First-principles data

Rb2AlF6 (P-3m1) (at 15 GPa) was studied in PET-MAD-S 1.6 (machine-learned potential), where its K_0 equals 105 GPa. Ag3Pd3Sn2 (R3m) (applied [0001]–[1-100] shear of +2.25%) was studied in r2SCAN, where its average nearest-neighbor distance equals 2.775 Å, its distance from tin to the closest atom in its first coordination shell equals 2.756 Å and its maximum first-shell Sn–neighbour separation r_max equals 3.345 Å. InAl5N6 (P3m1) (-1% biaxial strain in the (0001) plane) was studied in GLLB-SC (remark: doubtful: the differences between the cells may be largely numerical noise or rounding), where its hole effective mass (harmonic mean over directions) equals 0.788 m0. Ba5YC6 (C2/m) (at 1 GPa) was studied in PBEsol, where its volume equals 21.7 Å^3/atom. Mg3MnO4 (Pmmm) was studied in HSE06, where its volume equals 9.7 Å^3/atom. MoAu4 (C2/m) was studied in r2SCAN (remark: doubtful: it includes the strain energy of another functional's geometry), where its E_form equals 0.26 eV atom⁻¹. Within rVV10, ordered VS0.5Te0.75Se0.75 (Pm) is found to have a volume of 22.2 Å^3/atom. D019 Ti3Sn (P63/mmc) was studied in PBEsol+DMFT, where its maximum dynamically screened moment of a d shell in the paramagnetic state equals 0.254 Bohr magnetons, its largest instantaneous d-shell magnetic moment equals 1.691 Bohr magnetons and its mass enhancement m*/m equals 1.292. Cs2Ca2H2Cl3F (Cmme) was studied in r2SCAN, where its average electron effective mass equals 0.60 m0. Ag3ZrSe4 (Pc) was studied in r2SCAN (remark: doubtful: it includes the strain energy of another functional's geometry), where its total energy with respect to the Fmm2-ordered phase equals 22.26 meV/atom. monoclinic Cu2SiS3 ((001) in-plane biaxial strain of +3%) was studied in r2SCAN, where its volume equals 18.1 Å^3/atom. CsRbK4Cl6 (C2/m) was studied in LDA, where its E_form equals -2.39 eV atom⁻¹. Cd3HgS4 (Amm2) was studied in mBJ, where its optical transition energy (median) equals 6.888 eV. Ba2IrO4 (I4/mmm) (+1% biaxial strain in the (001) plane) was studied in PBEsol, where its volume equals 15.3 Å^3/atom. Within PBEsol, Co3Ni (P63/mmc) ([1-100] axis strained uniaxially by -1.6%) is found to have a volume of 10.3 Å^3/atom. Within PBEsol, Cu2CdSnSeTe3 (Cm) (-2% uniaxial strain along [100]) is found to have a volume of 27.9 Å^3/atom.